Computed values

| compound | symmetry | case | theory | formation energy of a pair of neighbouring anti-site defects [eV] |
|---|---|---|---|---|
| MnPS₃ | C2/m, no. 12 | P–S exchange defect, charge: 0 | r2SCAN+rVV10 | 3.67 |
| NiGa₅ intermetallic | I4/mcm, no. 140 | Ga–Ni exchange defect, charge: 0 | r2SCAN | 1.42 |
| Ti3AlC2 | P63/mmc | Al and Ti on each other's sites, charge: 0 | r2SCAN | 3.16 |
| Cu₂GeTe₃ | Imm2, no. 44 | Cu–Ge exchange defect, charge: 0 | r2SCAN+rVV10 | 0.96 |